First-principles data

| Crystal | Case | Functional | Calculated minimum direct band gap [eV] | measured |
|---|---|---|---|---|
| CuAu-type In₀.₅Ga₀.₅As | (001) plane strained biaxially by +0.75% | HSE06 | 0.361 | unstrained In0.5Ga0.5As (alloy, F-43m): band gap 0.81 eV |